First-principles data

* Zr₅FeSb₃ in P6₃/mcm, #193: r2SCAN formation energy -0.70 eV/atom